First-principles data

1. KNi2P4 (Fddd): PBE E_form -0.4 eV per atom
2. KAgO (I4/mmm, no. 139): PBEsol (remark: doubtful) mh* (harmonic average over directions) 2.982 m_e
3. TaW₂PtSe₈ (P6̄m2, no. 187): rSCAN (remark: doubtful: it includes the strain energy of another functional's geometry) E_form -0.5 eV per atom
4. Sr₂GaNbO₆ (P4/mmm, no. 123): PBEsol min. optical phonon freq. at Γ (imag. as negative) -50.98 1/cm
5. LaCrO2S (P4/mmm): r2SCAN (remark: not the ground state) density of states N(E) averaged over approximately EF ± 0.2 eV 0.087 states/eV per atom, DOS spin polarization near EF 95.80 %, maximum site-projected spin moment 2.746 μ_B
6. rhombohedral barium titanium oxide: RPBE mh* (harmonic average over directions) 1.620 m_e
7. Ni2In-type MnPtGa: PBE E_form -0.5 eV per atom
8. Ta₅NbN₆ (Cm, no. 8): PBE E_form -1.2 eV per atom